Computed values

Calculations on indium vacancy (V_In) in the vicinity of the Al2O3/In0.5Ga0.5As(110) interface (depth 2.6 Å in In0.5Ga0.5As from interface 2, the lower (110) In0.5Ga0.5As face in contact with Al2O3, bonded to 4 As) with r2SCAN (remark: one site in one model; one charge is only metastable; includes a wider rearrangement of the stack; the carrier is trapped on other atoms nearby; the defect moves or rebonds away from this site; not converged with the cell's size; a charge may be bound only by the small cell; an unsure charge correction; the same calculation in HSE06 missed its lab check) yield a trap energy E_T − E_V for the -2/-3 transition, with respect to the In0.5Ga0.5As valence band of 0.37 eV.